First-principles data

1. hydrogen interstitial impurity at the Σ75 asymmetric boundary in bcc molybdenum ((3 -4 0)/(2 -11 10), 52.2° misorientation), site ranked 2 of 210 by stability with a machine-learned interatomic potential (1 = most stable), 0.67 solute atoms/nm²: r²SCAN shortest H-Mo distance 1.93 Å, Bader charge of the H solute -0.48 e, Voronoi volume of the H solute 11.6 Å³